Q: What does r2SCAN+rVV10 give for monoclinic InSe (space group C2/m, no. 12) (remark: without LO-TO splitting)?
A: The highest phonon wavenumber at q = 0 (without LO–TO splitting) is 220 1/cm.
When InSe (γ (3R), R3m) is measured, the highest zone-centre phonon is 225 cm⁻¹ (single crystal, A1 nonpolar mode, Raman scattering).

Q: What does PET-OMat-S (machine-learned potential) give for As2BGa2Sb (space group Cm, no. 8)?
A: The formation energy is 0.0 eV/atom.

Task: estimate the DFT-r2SCAN result for β-tin Ge (space group I41/amd, no. 141).
Answer: average DOS within approximately ±0.2 eV of the Fermi level 0.368 states/eV per atom and average vF 14.07 10⁵ m/s

Q: What does PET-OMat-S+D3(BJ) (machine-learned potential) give for GaIn2Sb3 (space group Cmc21, no. 36)?
A: The VRH shear modulus G is 21.75 GPa and the polycrystalline Young's modulus (Hill) is 56.06 GPa.

Q: What does DFT-PBEsol give for ordered BaZr0.5Ti0.5Se3 (space group P-3m1, no. 164) (at 3 GPa)?
A: The lattice parameter along the a axis is 6.884 Å, the unit-cell parameter c is 5.998 Å, the ρ is 5.988 g/cm3, the mean nearest-neighbor separation is 2.734 Å, the minimum distance from Zr to its nearest neighbors is 2.630 Å and the maximum first-shell bond length around zirconium is 2.630 Å.

Q: What does WC give for As2Ga2Mg (space group R-3m, no. 166)?
A: The atomic volume is 22 Å³ per atom.

Q: What does DFT-PBEsol give for Y2ScInN4 (space group P2/m) (-0.8% biaxial strain in the (001) plane)?
A: The atomic volume is 13 Å³ per atom.

Task: estimate the DFT-PBE result for Rh.
Answer: bulk modulus B 258 GPa
Experimentally, Rh (Fm-3m) has a bulk modulus of 280.1 GPa (fcc).

Task: estimate the HSE06@PBE result for In3Ga2BN6 (space group P3m1).
Answer: theoretical VBM–CBM gap 1.1 eV

Task: estimate the PET-OMAD-S (machine-learned potential) result for Li2NbO6V (space group R-3, no. 148).
Answer: lowest zone-center optical phonon frequency (negative if imaginary) -306.3 1/cm

Q: What does PET-OMat-S (machine-learned potential) give for CdS5SeZn5 (space group P3m1, no. 156) (+0.8% biaxial strain in the (10-10) plane)?
A: The total energy per atom referenced to zero strain is 0.984 meV per atom and the average in-plane stress (tensile positive) is 0.909 GPa.

Task: estimate the DFT-PBE result for Al3Co3Ti2 (space group P-4m2, no. 115) (+0.75% biaxial strain in the (001) plane).
Answer: atomic volume 13 Å³ per atom

Q: What does DFT-PBE give for WMo (space group Cmmm)?
A: The average DOS within approximately ±0.2 eV of the Fermi level is 0.541 states/eV per atom and the total energy with respect to the P4/mmm structure is 2.43 meV per atom.

Task: estimate the DFT-r2SCAN result for Ni4Pd3 (space group R-3m, no. 166) (no spin) (remark: doubtful: it includes the strain energy of another functional's geometry).
Answer: ΔE relative to the ferromagnetic (FM) start 171.2 meV per Ni atom

Task: estimate the DFT (LDA) result for B3PSb2 (space group P3m1, no. 156) (-1% biaxial strain in the (0001) plane).
Answer: average electron effective mass 0.32 m_e

Q: What does PET-OMAD-S (machine-learned potential) give for YScB4N6 (space group Cm)?
A: The formation energy is -1.3 eV/atom.